Crystal & Symmetry & System & Functional & Result & experimental value \\
\hline
Ca3Fe2O7 & Cmc21 & - & r2SCAN meta-GGA & formation energy -2.4 eV per atom & - \\
ordered Na0.5Li1.5CuSn & #160 & - & r2SCAN meta-GGA & bulk modulus 50 GPa & - \\
Sn2Mn & #140 & - & r2SCAN meta-GGA & largest atomic moment 3.58 μB; magnetisation 0.00 T; size of the spin polarisation at Fermi level 0.00 %; lead of parallel spins over the best other order -78 meV per magnetic atom & ordered moment = 2.3 μB (tetragonal, for Mn, neutron diffraction) \\
InY2N & #63 & - & r2SCAN, with independent particles & film's extinction coefficient k at 365 nm 2.16; film's refractive index n at 365 nm 2.23 & - \\
Cu4K2Si3Te9 & #204 & - & r2SCAN+rVV10 & density 4.58 g/cm³; energy above competing phases 71 meV/atom; cohesive energy 3.34 eV/atom & - \\
Ti7N6 & R-3 & - & r2SCAN meta-GGA & density 5.26 g/cm³; energy above competing phases 3 meV/atom; cohesive energy 6.59 eV/atom; states at Fermi level 0.36 per eV per atom & - \\
CuMn2Re7 & #187 & - & r2SCAN meta-GGA & density 16.99 g/cm³; energy above competing phases 74 meV/atom; cohesive energy 6.28 eV/atom; states at Fermi level 0.73 per eV per atom & - \\
Zr3CaN4 & #221 & - & r2SCAN meta-GGA & formation energy -1.8 eV per atom & - \\
PbSbSeSF & #12 & - & r2SCAN+rVV10 & bulk modulus 30 GPa & - \\
Ti2Tl2O5 & #12 & - & HSE06 hybrid DFT & calculated band gap 3.4 eV & - \\
Al3AgAs2Te2 & #115 & - & r2SCAN+rVV10 & shear modulus 25 GPa; Young's modulus 66 GPa & - \\
Pb2BiIn3S8 & C2/m & - & r2SCAN meta-GGA & bulk modulus 52 GPa & - \\
BiLa5SrSe7 & #1 & - & r2SCAN meta-GGA & volume 28 Å³ per atom & - \\
Sc3H2S2 & #166 & (01-12) facet & r2SCAN meta-GGA & surface energy 1.3 J/m² & - \\
CaSnTe2 & Pm & - & r2SCAN+rVV10 & formation energy -1.1 eV per atom & - \\
LiMgBS3 & Cc & - & HSEsol & static dielectric constant 7 & - \\